Computed values

We ran r2SCAN shifted to the HSE06 gap on ScLaF6 (Fm-3m, #225) and found that its refractive index at long wavelengths is 1.39, its electronic permittivity is 1.93, its refractive index at 589 nm is 1.40, its Abbe number is 80, its onset of direct absorption at 1 per μm is 9.34 eV and its calculated onset above band gap is 0.04 eV.